First-principles data

BiSbS3, sheet
functional: DFT (PBE)
remark: doubtful
valence band maximum below the vacuum level: 6.19 eV